DFT results

Ga-vacancy defect near the interface of a pseudomorphically strained In0.5Ga0.5As epilayer on InP(001), 8.1 Å into the In0.5Ga0.5As from interface 1, at a site bonded to 4 As
functional: r2SCAN
remark: one site in one model; one charge is only metastable; the same calculation in HSE06 missed its lab check
transition level above valence band of In0.5Ga0.5As (-2/-3): 0.38 eV

near-interface H_i at the In0.5Ga0.5As(110)/Al2O3 interface, 0.2 Å into the amorphous Al2O3 from interface 2, the lower (110) face of In0.5Ga0.5As against Al2O3, bonded to 1 As at charge +1, bonded to 1 Al + 1 Ga at charge -1
functional: HSE06
remark: one site in one model; one charge is only metastable; includes a wider rearrangement of the stack; this method missed its lab check
transition level above valence band of In0.5Ga0.5As (+1/-1): 0.58 eV
transition level below conduction band of In0.5Ga0.5As (+1/-1): -0.06 eV
transition level above valence band of amorphous Al2O3 (+1/-1): 3.87 eV
transition level below conduction band of amorphous Al2O3 (+1/-1): 1.57 eV